Relaxed structures from a DFT study of WC (P-6m2); WC-type structure, in shear on (10-10) along [0001]

They can include metastable forms, forms that only their symmetry keeps from distorting, and reference structures, such as a clean host or a free molecule. Many lattices were held, and may come from another functional.

The crystal (WC), relaxed in r2SCAN with its shear strain held at 1.4% and its other strains free:
{"group": "Cm", "cell": {"a": 5.045, "b": 2.912, "c": 2.836, "beta": 90.8}, "sites": [["C", "2a", 0.3334, 0, 0.5], ["W", "2a", 0.5, 0.5, 0]]}

The crystal (WC), relaxed in r2SCAN with its shear strain held at 3.5% and its other strains free:
{"group": "Cm", "cell": {"a": 5.051, "b": 2.912, "c": 2.836, "beta": 92.0}, "sites": [["C", "2a", 0.3335, 0, 0.5], ["W", "2a", 0.4998, 0.5, 0]]}

The crystal (WC), relaxed in r2SCAN with its shear strain held at 7% and its other strains free:
{"group": "Cm", "cell": {"a": 5.075, "b": 2.912, "c": 2.837, "beta": 93.99}, "sites": [["C", "2a", 0.3341, 0, 0.4996], ["W", "2a", 0.4992, 0.5, 0.0004]]}

The crystal (WC), relaxed in r2SCAN with its shear strain held at 10.5% and its other strains free:
{"group": "Cm", "cell": {"a": 5.117, "b": 2.911, "c": 2.839, "beta": 95.94}, "sites": [["C", "2a", 0.3354, 0, 0.4977], ["W", "2a", 0.4979, 0.5, 0.0023]]}

The crystal (WC), relaxed in r2SCAN with its shear strain held at 14% and its other strains free:
{"group": "Cm", "cell": {"a": 5.177, "b": 2.904, "c": 2.845, "beta": 97.84}, "sites": [["C", "2a", 0.3378, 0, 0.4925], ["W", "2a", 0.4956, 0.5, 0.0075]]}

The crystal (WC), relaxed in r2SCAN with its shear strain held at 17.5% and its other strains free:
{"group": "Cm", "cell": {"a": 5.253, "b": 2.895, "c": 2.854, "beta": 99.67}, "sites": [["C", "2a", 0.3408, 0, 0.4855], ["W", "2a", 0.4926, 0.5, 0.0145]]}

The crystal (WC), relaxed in r2SCAN with its shear strain held at 12.25% and its other strains free:
{"group": "Cm", "cell": {"a": 5.144, "b": 2.909, "c": 2.841, "beta": 96.9}, "sites": [["C", "2a", 0.3365, 0, 0.4953], ["W", "2a", 0.4969, 0.5, 0.0047]]}

The crystal (WC), relaxed in r2SCAN with its shear strain held at 15.14% and its other strains free:
{"group": "Cm", "cell": {"a": 5.201, "b": 2.902, "c": 2.846, "beta": 98.44}, "sites": [["C", "2a", 0.3387, 0, 0.4904], ["W", "2a", 0.4946, 0.5, 0.0096]]}

The crystal (WC), relaxed in PBEsol with its shear strain held at 1.4% and its other strains free:
{"group": "Cm", "cell": {"a": 5.023, "b": 2.9, "c": 2.828, "beta": 90.8}, "sites": [["C", "2a", 0.3334, 0, 0.5], ["W", "2a", 0.5, 0.5, 0]]}

The crystal (WC), relaxed in PBEsol with its shear strain held at 3.5% and its other strains free:
{"group": "Cm", "cell": {"a": 5.03, "b": 2.9, "c": 2.828, "beta": 92.0}, "sites": [["C", "2a", 0.3335, 0, 0.5], ["W", "2a", 0.4998, 0.5, 0]]}

The crystal (WC), relaxed in PBEsol with its shear strain held at 7% and its other strains free:
{"group": "Cm", "cell": {"a": 5.053, "b": 2.901, "c": 2.828, "beta": 93.99}, "sites": [["C", "2a", 0.3341, 0, 0.4995], ["W", "2a", 0.4992, 0.5, 0.0005]]}

The crystal (WC), relaxed in PBEsol with its shear strain held at 10.5% and its other strains free:
{"group": "Cm", "cell": {"a": 5.092, "b": 2.9, "c": 2.83, "beta": 95.94}, "sites": [["C", "2a", 0.3354, 0, 0.4977], ["W", "2a", 0.498, 0.5, 0.0023]]}

The crystal (WC), relaxed in PBEsol with its shear strain held at 14% and its other strains free:
{"group": "Cm", "cell": {"a": 5.152, "b": 2.896, "c": 2.834, "beta": 97.84}, "sites": [["C", "2a", 0.3377, 0, 0.4933], ["W", "2a", 0.4956, 0.5, 0.0067]]}

The crystal (WC), relaxed in PBEsol with its shear strain held at 17.5% and its other strains free:
{"group": "Cm", "cell": {"a": 5.224, "b": 2.887, "c": 2.842, "beta": 99.68}, "sites": [["C", "2a", 0.3408, 0, 0.4866], ["W", "2a", 0.4926, 0.5, 0.0134]]}

The crystal (WC), relaxed in PBEsol with its shear strain held at 12.25% and its other strains free:
{"group": "Cm", "cell": {"a": 5.119, "b": 2.898, "c": 2.832, "beta": 96.9}, "sites": [["C", "2a", 0.3364, 0, 0.4957], ["W", "2a", 0.4969, 0.5, 0.0043]]}

The crystal (WC), relaxed in PBEsol with its shear strain held at 15.19% and its other strains free:
{"group": "Cm", "cell": {"a": 5.174, "b": 2.893, "c": 2.836, "beta": 98.48}, "sites": [["C", "2a", 0.3387, 0, 0.4911], ["W", "2a", 0.4946, 0.5, 0.0089]]}

The crystal (WC), relaxed in RPBE with its shear strain held at 1.4% and its other strains free:
{"group": "Cm", "cell": {"a": 5.082, "b": 2.934, "c": 2.857, "beta": 90.8}, "sites": [["C", "2a", 0.3334, 0, 0.5], ["W", "2a", 0.5, 0.5, 0]]}

The crystal (WC), relaxed in RPBE with its shear strain held at 3.5% and its other strains free:
{"group": "Cm", "cell": {"a": 5.089, "b": 2.934, "c": 2.858, "beta": 92.0}, "sites": [["C", "2a", 0.3335, 0, 0.5], ["W", "2a", 0.4998, 0.5, 0]]}

The crystal (WC), relaxed in RPBE with its shear strain held at 7% and its other strains free:
{"group": "Cm", "cell": {"a": 5.112, "b": 2.934, "c": 2.859, "beta": 93.99}, "sites": [["C", "2a", 0.3341, 0, 0.4996], ["W", "2a", 0.4992, 0.5, 0.0004]]}

The crystal (WC), relaxed in RPBE with its shear strain held at 10.5% and its other strains free:
{"group": "Cm", "cell": {"a": 5.155, "b": 2.934, "c": 2.86, "beta": 95.94}, "sites": [["C", "2a", 0.3355, 0, 0.4973], ["W", "2a", 0.4978, 0.5, 0.0027]]}

The crystal (WC), relaxed in RPBE with its shear strain held at 14% and its other strains free:
{"group": "Cm", "cell": {"a": 5.215, "b": 2.928, "c": 2.865, "beta": 97.84}, "sites": [["C", "2a", 0.3379, 0, 0.4925], ["W", "2a", 0.4954, 0.5, 0.0075]]}

The crystal (WC), relaxed in RPBE with its shear strain held at 17.5% and its other strains free:
{"group": "Cm", "cell": {"a": 5.292, "b": 2.918, "c": 2.875, "beta": 99.67}, "sites": [["C", "2a", 0.341, 0, 0.4854], ["W", "2a", 0.4923, 0.5, 0.0146]]}

The crystal (WC), relaxed in RPBE with its shear strain held at 12.25% and its other strains free:
{"group": "Cm", "cell": {"a": 5.182, "b": 2.931, "c": 2.863, "beta": 96.9}, "sites": [["C", "2a", 0.3366, 0, 0.4953], ["W", "2a", 0.4968, 0.5, 0.0047]]}

The crystal (WC), relaxed in RPBE with its shear strain held at 16.21% and its other strains free:
{"group": "Cm", "cell": {"a": 5.263, "b": 2.922, "c": 2.871, "beta": 99.0}, "sites": [["C", "2a", 0.3399, 0, 0.4881], ["W", "2a", 0.4935, 0.5, 0.0119]]}

The crystal (WC), relaxed in RPBE with its shear strain held at 14.93% and its other strains free:
{"group": "Cm", "cell": {"a": 5.235, "b": 2.926, "c": 2.867, "beta": 98.33}, "sites": [["C", "2a", 0.3387, 0, 0.4908], ["W", "2a", 0.4947, 0.5, 0.0092]]}
